CH2CHCHCHO on Ir(211) was studied in rev-vdW-DF2, where its shortest bond from adsorbate C to surface Ir equals 2.13 Å, its shortest bond from adsorbate O to surface Ir equals 2.02 Å, its longest C-C bond length within the adsorbate equals 1.45 Å and its C-O bond length within the adsorbate equals 1.34 Å.